compound	case	method	remark	etch product desorption energy [eV]
fluorinated (-111)-oriented slab of monoclinic HfO2 with 18.3 × 10¹⁴ fluorine atoms per cm²	reaction Hf(C2H5)2* + 2 F* → Hf vacancy + HfF2(C2H5)2(g) at a top Hf atom (originally bonded to 6 F; already out on the surface, 6.3 Å from its lattice site), rebuilt surface geometry, in-plane cell area 1.31 nm²	RPBE//r2SCAN+rVV10	not checked against measurements; the surface has many rebuilt forms, and lower ones may exist; the surface is metastable, as it has a lower form	0.50